1. Y$_{5}$Si$_{3}$ (space group P6$_{3}$/mcm), Zr$_\text{Y}$ (8-fold site), on 1 of 20 sublattice sites: WC density of states N(E) averaged over approximately E$_{F}$ ± 0.4 eV 0.718 states/eV per atom
2. NdIrSi$_{3}$ (space group I4mm): r²SCAN computed band-gap energy 0.0 eV
3. TiS (space group P$\bar{6}$m2), Sn$_\text{Ti}$, on 1 of 18 sublattice sites: HSE12s density of states N(E) averaged over approximately E$_{F}$ ± 0.4 eV 0.186 states/eV per atom
4. ordered InP$_{0.5}$Sb$_{0.5}$ (space group P2$_{1}$/m), (010) facet, film 11.0 angstroms in thickness: r²SCAN surface formation energy 0.4 J/m^2
5. Hf$_{4}$AlC$_{2}$Te (space group P$\bar{6}$m2), neutral Hf$_\text{Al}$, supercell of 32 atoms: HSE06 density of states N(E) averaged over approximately E$_{F}$ ± 0.4 eV 0.294 states/eV per atom
6. SrRuPF (space group P4/nmm), (100) facet, film 6.0 angstroms in thickness: HISS density of states N(E) averaged over approximately E$_{F}$ ± 0.2 eV 0.196 states/eV per atom
7. Pd$_{4}$AuIn (space group C2/m), (100) facet, film 8.4 angstroms in thickness: PBEsol WF 4.8 eV
8. ordered Fe$_{2}$Ga$_{0.5}$Al$_{2.5}$ (space group P4/mmm): PBEsol net magnetization 0.1 μ_B/atom
9. Zr4ZnIn (space group C2/m): HSE06 computed band-gap energy 0.0 eV
10. Zr$_{2}$O (space group P$\bar{3}$m1), N$_\text{O}$, on 1 of 9 sublattice sites: HSE06 energy of substitution 1.4 eV
11. PdNiAgIn$_{2}$ (space group P3m1): r²SCAN cell parameter a 4.425 angstrom, lattice parameter c 10.82 angstrom
12. 2H-VS$_{2}$ (space group P6$_{3}$/mmc), Ta$_\text{V}$, on 1 of 8 sublattice sites: r²SCAN+D3(BJ) density of states N(E) averaged over approximately E$_{F}$ ± 0.4 eV 0.227 states/eV per atom, electron spin polarization in an energy window around E$_{F}$ -46.80 %, net spin magnetization integrated over the cell 7.757 Bohr magnetons, largest single-site spin moment (m$_{max}$) 1.143 Bohr magnetons